Simulation summary

r2SCAN+rVV10 gives the reaction Hf(NMe2)4 → HfC8H24N4(H)* (in which the surface's O-H bond parts, with what it took from the surface in brackets; Hf(NMe2)4 = tetrakis(dimethylamido)hafnium) at a full inhibitor layer of benzotriazole (bound by benzotriazole + OH* → C6H4N3* + H2O; 4.2 per nm²) on amorphous HfO2 surface bearing 6.7 OH groups per nm² (1.19 nm² surface unit cell) (remark: not checked against measurements; one patch of a glass that a learned potential made; the inhibitors move aside, over an unknown barrier) a transition-state energy relative to the separated reactants of 1.38 eV and an activation energy Ea referenced to the adsorbed state of 2.24 eV.

transition-state theory on rev-vdW-DF2//r2SCAN+rVV10 gives the reaction [C6H12BO2]* + Ru(tmm)(CO)3 → [C6H12BO2]Ru(tmm)(CO)2* + CO (Ru(tmm)(CO)3 = tricarbonyl(trimethylenemethane)ruthenium) at a full inhibitor layer of pinacolborane (bound by HBpin → BC6H12O2* + ½ H2; 2.5 per nm²) on bare (0001) face of ruthenium (supercell area 1.57 nm², p_gas = 10 Pa) (remark: not checked against measurements; a structure isn't fully relaxed; from a constrained structure, not a true saddle; the final products' energy is unknown; with estimated vibrations) a base-10 logarithm of the per-site net rate in s⁻¹ at 150 °C, assuming no competing reactions of -37.5, a base-10 logarithm of the per-site net rate in s⁻¹ at 250 °C, assuming no competing reactions of -30.5 and a base-10 logarithm of the per-site net rate in s⁻¹ at 350 °C, assuming no competing reactions of -25.8.

transition-state theory on r2SCAN+rVV10 predicts that the reaction O-H* + Hf(NMe2)4 → O-Hf(NMe2)3* + HNMe2 (Hf(NMe2)4 = tetrakis(dimethylamido)hafnium) at a full inhibitor layer of acetylacetone (enol) (bound by Hacac + OH* → C5H7O2* + H2O; 2.5 per nm²) on model Ru native oxide: disordered RuO2 overlayer on Ru(0001), 3.8 OH per nm² (supercell area 1.57 nm², p_gas = 10 Pa) (remark: not checked against measurements; an upper limit; assumes that the by-product leaves freely; its electronic state is in doubt; one patch of a glass that a learned potential made; the final products' energy is unknown; with estimated vibrations) has a base-10 logarithm of the per-site net rate in s⁻¹ at 150 °C, assuming no competing reactions of 4.1, a base-10 logarithm of the per-site net rate in s⁻¹ at 250 °C, assuming no competing reactions of 4.1 and a base-10 logarithm of the per-site net rate in s⁻¹ at 350 °C, assuming no competing reactions of 3.5.

transition-state theory on r2SCAN+rVV10 gives the reaction N-H* + NiCp2 → N-Ni(C5H5)* + CpH (NiCp2 = bis(cyclopentadienyl)nickel) on amorphous Si3N4 with 4.3 NH2 and 4.3 NH per nm² (1.16 nm² cell, gas at 10 Pa) (remark: not checked against measurements; its edge-sharing tetrahedra may be unusually reactive; one patch of a glass that a learned potential made; the slab has a lower form) an Ea for desorption of the gaseous product (Arrhenius, 250 °C) of 0.73 eV, a log10 of the frequency factor for desorption of the gaseous product in s⁻¹ at 250 °C of 19.2 and a common logarithm of k_des in s⁻¹ for the volatile product at 250 °C of 12.2.

rev-vdW-DF2//r2SCAN+rVV10 gives the reaction Ru(tmm)(CO)3 → RuC6H6O2* + CO* (Ru(tmm)(CO)3 = tricarbonyl(trimethylenemethane)ruthenium) at a full inhibitor layer of aniline (bound by aniline → C6H6N* + ½ H2; 3.9 per nm²), less one molecule per cell, on Mo(110), with half a layer of O in threefold hollows (2×1) (1.82 nm² cell) (remark: not checked against measurements) a ΔE, separated reactants → adsorbed products of 0.51 eV.

transition-state theory on optB88-vdW//r2SCAN+rVV10 gives tricarbonyl(trimethylenemethane)ruthenium adsorbed on a full inhibitor layer of 1,2-ethanedithiol (bound by ethanedithiol → C2H5S2* + ½ H2; 3.4 per nm²) on bare TiN(100) surface (supercell area 1.78 nm², p_gas = 10 Pa) (remark: not checked against measurements; its electronic state is in doubt; the reference layer relaxed to a lower form; with estimated vibrations) a log10 of the equilibrium fractional coverage of the molecular (non-dissociated) precursor state at 250 °C, ignoring its reactions of -8.8.

transition-state theory on r2SCAN+rVV10 gives the reaction [C8H18O3P]H* + MoCl5 → [C8H18O3P]MoCl4* + HCl at a full inhibitor layer of octylphosphonic acid (bound by OctPO3H2 → OctPO3H2*; 4.5 per nm²) on amorphous Al2O3 surface bearing 7.2 OH groups per nm² (supercell area 1.11 nm², p_gas = 10 Pa) (remark: not checked against measurements; a chelated product may be lower; from a constrained structure, not a true saddle; one patch of a glass that a learned potential made; the reference layer relaxed to a lower form; the slab has a lower form; with estimated vibrations) a base-10 logarithm of the per-site net rate in s⁻¹ at 250 °C, assuming no competing reactions of -23.1, a base-10 logarithm of the per-site net rate in s⁻¹ at 400 °C, assuming no competing reactions of -18.5 and a base-10 logarithm of the per-site net rate in s⁻¹ at 550 °C, assuming no competing reactions of -15.5.

optB88-vdW//r2SCAN+rVV10 predicts that the reaction Mo(CO)6 → Mo(CO)5* + CO at a full inhibitor layer of (dimethylamino)dimethyl(octyl)silane (bound by SiMe2(nOct)(NMe2) + H* → SiC10H23* + C2H7N; 2.8 per nm²) on amorphous SiO2 with 4.1 OH per nm² (1.45 nm² cell) (remark: not checked against measurements; one patch of a glass that a learned potential made; the slab has a lower form) has a ΔE, separated reactants → adsorbed products of 1.91 eV.

r2SCAN+rVV10 gives dimethylbis(methylcyclopentadienyl)hafnium adsorbed on bare Co(0001) (1.47 nm² cell) a molecular adsorption energy (negative if bound) of -1.55 eV.

transition-state theory on r2SCAN+rVV10 gives the reaction MoO2(acac)2 → C10H13MoO6* + H* (by C-H scission; MoO2(acac)2 = bis(acetylacetonato)dioxomolybdenum) at a full inhibitor layer of butanethiol (bound by BuSH → C4H9S* + ½ H2; 6.1 per nm²) on bare (110) face of tungsten (supercell area 1.48 nm², p_gas = 10 Pa) (remark: not checked against measurements; from a constrained structure, not a true saddle; with estimated vibrations) a log10 of the first-order pre-exponential factor for reaction of the adsorbed species in s⁻¹ at 250 °C of 8.8 and a base-10 logarithm of the unimolecular rate constant from the adsorbed state in s⁻¹ at 250 °C of -50.1.

transition-state theory on ωB97M-V//r2SCAN+rVV10 gives the reaction MoO2(acac)* + H2 → MoHO(OH)(acac)* on amorphous TiO2 with 4.1 OH per nm² after the reaction O-H* + MoO2(acac)2 → O-MoO2(acac)* + Hacac (supercell area 1.46 nm², p_gas = 10 Pa) (remark: not checked against measurements; one patch of a glass that a learned potential made; the precursor's own reaction is doubtful; the product can fall back, so it assumes a further step that takes 1 s; with estimated vibrations) a base-10 logarithm of the per-site net rate in s⁻¹ at 150 °C, assuming no competing reactions of -20.8, a base-10 logarithm of the per-site net rate in s⁻¹ at 250 °C, assuming no competing reactions of -17.8, a base-10 logarithm of the per-site net rate in s⁻¹ at 350 °C, assuming no competing reactions of -16.7 and a base-10 logarithm of the per-site net rate in s⁻¹ at 450 °C, assuming no competing reactions of -15.9.

transition-state theory on optB88-vdW//r2SCAN+rVV10 predicts that the reaction Ru(cymene)(chd) → Ru(cymene)* + chd (Ru(cymene)(chd) = (1,3-cyclohexadiene)(p-cymene)ruthenium) on hydroxylated monoclinic ZrO2 (-111) surface with a bridging OH density of 4.5 nm⁻² (supercell area 1.33 nm², p_gas = 10 Pa) (remark: r2SCAN+rVV10 missed its lab check on sticking probabilities; a higher saddle may lie on the way; a lower path may exist; an approximate top, which may be no true saddle; crowded by its periodic images; other bonds change too) has an Arrhenius Ea of the reaction from the adsorbed state at 250 °C of 2.28 eV, a base-10 logarithm of the unimolecular rate constant from the adsorbed state in s⁻¹ at 250 °C of -7.7, a log kb (base 10, backward reaction, s⁻¹) at 250 °C of 3.1 and a log10 of the reactive sticking probability at 250 °C of -15.1.

transition-state theory on r2SCAN+rVV10 gives the reaction Si-H* + Ru(tmm)(CO)3 → Si-Ru(CO)3(tmm·H)* (Ru(tmm)(CO)3 = tricarbonyl(trimethylenemethane)ruthenium) at a full inhibitor layer of (dimethylamino)trimethylsilane (bound by SiMe3(NMe2) + H* → SiC3H9* + C2H7N; 3.4 per nm²) on Si(100)-(2×1), with one OH and one H on each dimer, and every OH on the same side of the row (1.18 nm² cell, gas at 10 Pa) (remark: not checked against measurements; a surface atom is drawn up, over an unknown barrier; an electron may have moved between the precursor and the surface; from a constrained structure, not a true saddle; its electronic state is in doubt; other bonds change too; the final products' energy is unknown; with estimated vibrations) a base-10 logarithm of the per-site net rate in s⁻¹ at 150 °C, assuming no competing reactions of -72.5, a base-10 logarithm of the per-site net rate in s⁻¹ at 250 °C, assuming no competing reactions of -58.9 and a base-10 logarithm of the per-site net rate in s⁻¹ at 350 °C, assuming no competing reactions of -49.6.

transition-state theory on rev-vdW-DF2//r2SCAN+rVV10 predicts that the reaction pyridine → C5H4N* + H* (by C-H scission, with the H going to the surface's N) on bare TaN(100), cubic phase, distorted (supercell area 1.54 nm², p_gas = 10 Pa) (remark: this method missed its lab check on sticking probabilities; a structure isn't fully relaxed; its electronic state is in doubt; the ideal slab's distortion is peculiar to this cell; the product can fall back, so it assumes a further step that takes 1 s; with estimated vibrations) has a base-10 logarithm of the per-site net rate in s⁻¹ at 150 °C, assuming no competing reactions of -11.3, a base-10 logarithm of the per-site net rate in s⁻¹ at 250 °C, assuming no competing reactions of -8.9, a base-10 logarithm of the per-site net rate in s⁻¹ at 350 °C, assuming no competing reactions of -7.3 and a base-10 logarithm of the per-site net rate in s⁻¹ at 450 °C, assuming no competing reactions of -6.2.

optB88-vdW//r2SCAN+rVV10 gives the reaction O-H* + Ru(tmm)(CO)3 → O-Ru(CO)3(tmm·H)* (Ru(tmm)(CO)3 = tricarbonyl(trimethylenemethane)ruthenium) on hydroxylated (0001) surface of hexagonal La2O3 with 10.0 OH groups per nm² (1.20 nm² surface unit cell) (remark: not checked against measurements; the slab has a lower form; the surface has many forms, and lower ones may exist) a ΔE, separated reactants → adsorbed products of -0.44 eV.

transition-state theory on optB88-vdW//r2SCAN+rVV10 predicts that tetrakis(dimethylamido)hafnium adsorbed on a full inhibitor layer of pyridine (bound by pyridine → C5H4N* + H*; 2.0 per nm²) on a-MoO3 surface (4.1 OH nm⁻²) representing the native oxide of molybdenum (supercell area 1.46 nm², p_gas = 10 Pa) (remark: not checked against measurements; one patch of a glass that a learned potential made; with estimated vibrations) has a log10 of the equilibrium fractional coverage of the molecular (non-dissociated) precursor state at 250 °C, ignoring its reactions of -3.4.